{"compound": "intermetallic Ca2IrAl3", "space_group": "P6_3/mmc", "method": "PBEsol with spin–orbit coupling", "ρ (I ∥ a) at 300 K [μΩ-cm]": 42, "electrical resistivity along the c axis at 300 K [μΩ-cm]": 49}
{"compound": "TbRuSi (terbium ruthenium silicide)", "space_group": "Pnma", "method": "r2SCAN", "ρ (I ∥ a) at 300 K [μΩ-cm]": 150, "electrical resistivity along the b axis at 300 K [μΩ-cm]": 55, "electrical resistivity along the c axis at 300 K [μΩ-cm]": 67}
{"compound": "Ta4CuGe (tantalum copper germanide)", "space_group": "I422", "method": "PBEsol with spin–orbit coupling", "ρ (I ∥ a) at 300 K [μΩ-cm]": 56, "electrical resistivity along the c axis at 300 K [μΩ-cm]": 28}
{"compound": "Ta4CoP", "space_group": "P4/mcc", "method": "PBEsol with spin–orbit coupling", "ρ (I ∥ a) at 300 K [μΩ-cm]": 160, "electrical resistivity along the c axis at 300 K [μΩ-cm]": 130}